First-principles data

As dangling bond with mixed Al/Ga/In back bonds (one of each) near the As-terminated In0.5Ga0.5As(001)/Al2O3 interface, depth 0.8 Å in In0.5Ga0.5As from interface 2, between its lower As-terminated (001) face and Al2O3
functional: HISS
remark: one site in one model; shallow levels aren't counted; the defect moves or rebonds away from this site
stable charge with the Fermi level at the VBM of In0.5Ga0.5As: 1 e
stable charge with the Fermi level at the CBM of In0.5Ga0.5As: -1 e